Simulation summary

formula	symmetry	method	elastic Debye temperature [K]
monoclinic CoCu2GeO5	C2/m	PET-OMat-S (machine-learned potential)	383.4
VMo2	P21/m	DFT (PBEsol)	459.6
monoclinic Zn2Mg3Sr4	C2/m	DFT (PBEsol)	191.0
trigonal ZrHfO	P3m1	DFT (PBEsol)	415.2